cubic Y2O3 (Ia-3), bixbyite structure, uniaxial tension along [100], other stresses relaxed | r2SCAN | σ_true (tension, ε = 1%): 1.52 GPa | σ_true (tension, ε = 2.5%): 3.91 GPa | σ_true (tension, ε = 5%): 8.23 GPa | σ_true (tension, ε = 7.5%): 12.8 GPa | σ_true (tension, ε = 10%): 17.7 GPa | σ_true (tension, ε = 12.5%): 22.7 GPa
amorphous HfO2 surface with OH at an areal density of 6.7 nm⁻², intact adsorbed SiMe3(OH), at a coverage of 0.84/nm² | r²SCAN on r²SCAN+rVV10 geometries (remark: one small patch, and a learned potential made the glass) | change in vacuum level on adsorption (after minus before): -0.33 eV
Ge(001)-(2×1) with all other surface sites capped by H, reaction Cl* + H* → HCl(g) (recombinative desorption) at neighbouring atoms of two dimers in one row (Ge-Cl and Sn-H), 2.56 nm² supercell | HSE06-D3(BJ)//r²SCAN+rVV10 (remark: not checked against measurements) | ΔE to the non-interacting products (reaction energy): 1.95 eV
antiparallel bilayer of GaSe-type InS midway between AbbA BaaB and AbbA CbbC stacking, anion positions in capital letters, lowest atomic plane first | r²SCAN+rVV10 (remark: not checked against measurements) | E − E(AbbA BaaB): 20.95 meV per unit cell | vertical separation between the closest atomic planes of neighboring layers: 3.158 Å
protolytic elimination of HBr from WBr5 + PH3 to form W(PH2)Br4 in the gas phase | ωB97M-V//ωB97X-D3(BJ) (remark: this method missed its lab check on transition metals' reaction enthalpies; strong spin-orbit coupling is left out) | ΔH of reaction at 298 K: 32.8 kJ/mol | ΔG of reaction at 100 °C and 1 bar: 33.8 kJ/mol | ΔG of reaction at 200 °C and 1 bar: 33.6 kJ/mol | ΔG of reaction at 300 °C and 1 bar: 33.2 kJ/mol | ΔG of reaction at 400 °C and 1 bar: 32.6 kJ/mol
wurtzite GaN (P63mc), Mn on Ga's site next to interstitial Li, charge 0, spin 5/2, about Cs symmetry, nucleus: Ga with 4 N at 1.90 to 1.96 Å, 3.09 Å from the atom with the most spin, mean of 2 alike | r²SCAN on HSE06 geometries | nuclear quadrupole coupling constant (NQCC) of gallium-69: -10.0 MHz | atomic spin population (Voronoi partitioning): 0.014 electrons
hydroxyl-covered anatase TiO2(001) with a terminal OH density of 4.7 × 10¹⁴ cm⁻², B atom (bonded to 3 F, and to O of the surface) of intact adsorbed BF3, at a coverage of 0.78/nm² | r²SCAN+rVV10 (remark: the real surface's full reconstruction is left out) | shortest B–F bond length: 1.37 Å | longest B-F bond distance: 1.40 Å | bond length between adsorbate B and surface O: 1.55 Å | z − z(top heavy atom of the adsorbate-free surface): 1.4 Å
θ-Al2O3 (C2/m), N_O-V_Al associate, charge -1, spin 1/2, on the Al site with 4 O at a mean 1.77 Å and the O site with 3 Al at a mean 1.79 Å, about C1 symmetry, nucleus: O with 4 Al at 1.78 to 2.03 Å, 2.89 Å from the atom with the most spin | HSE06 (remark: this charge is never the stable one) | isotropic hyperfine interaction with the oxygen-17 nucleus: -4.51 MHz | electron–nuclear dipolar coupling constant T for ¹⁷O (A∥ = A_iso + 2T): -1.68 MHz | ¹⁷O nuclear quadrupole coupling e²Qq/h: -1.13 MHz | electric field gradient asymmetry parameter: 0.41 | atomic spin population (Voronoi partitioning): 0.009 electrons | PAW-sphere s spin population of the atom: 0.001 electrons